Computed values

CrTiF₆ (P-1)
functional: r2SCAN+U
formation energy: -3.37 eV per atom

Sr₃Ir₄Zn₈ (I4/mmm)
functional: r2SCAN+rVV10
formation energy: -0.27 eV per atom

PbFe₂O₄ (P1)
functional: r2SCAN+U
formation energy: -1.51 eV per atom

Cr₂MnB₃ (Cmcm)
functional: r²SCAN
formation energy: -0.42 eV per atom

YFe₄Al₄Si₄ (I4/mmm)
functional: r²SCAN
formation energy: -0.34 eV per atom

PtRhO3F (Pm)
functional: r²SCAN
formation energy: -0.92 eV per atom

CsRbBi2O4 (C2)
functional: r²SCAN
formation energy: -1.45 eV per atom

Cs₄SnF₆ (Cm)
functional: r2SCAN+rVV10
formation energy: -2.82 eV per atom

Heusler Co₂NbAl (Fm-3m)
functional: GGA-PBE
formation energy: -0.43 eV per atom

TlBiCd₂O₆ (R3)
functional: r²SCAN
formation energy: -1.06 eV per atom

LiBeSb (F-43m)
functional: HSE
formation energy: -0.36 eV per atom

Rb₅AuSn₄ (Cc)
functional: r²SCAN
formation energy: -0.32 eV per atom

Lu₂Hf₆O₁₅ (P1)
functional: r2SCANh
formation energy: -3.84 eV per atom

KGaF3 (P-3m1)
functional: r2SCAN+rVV10
formation energy: -2.76 eV per atom

K₂LiCoH₆ (Fm-3m)
functional: GGA-PBEsol
formation energy: -0.27 eV per atom

Ba₂LaTaO₆ (I4/m)
functional: r²SCAN
formation energy: -3.37 eV per atom